First-principles data

crystal, space group, case, theory, result
Mn2AlSi, -, "(100) film, about 8 Å thick (on the ordered crystal's own axes)", PBEsol, work function 4.63 eV
Ga3Bi, "P4mm, no. 99", "Si substituting for Ga (Si_Ga) (next to 4 Bi and 4 Ga), 1-in-24 replacement", HSE06, density of states within about 0.4 eV of the Fermi level 0.401 states/eV per atom
SrV3O7, "Pmmn, no. 59", "P substituting for O (P_O) (2-fold site), 1-in-28 replacement", PBEsol, substitution energy 4.86 eV
Hf2Zr2VN5, "C2/m, no. 12", -, PET-OMat-S (machine-learned potential), shear modulus (Hill average) 127.0 GPa; Young's modulus (Hill average) 323.8 GPa; Poisson's ratio (Hill average) 0.274; longitudinal speed of sound in a polycrystal 6.520 km/s; transverse speed of sound in a polycrystal 3.637 km/s; elastic Debye temperature 535.4 K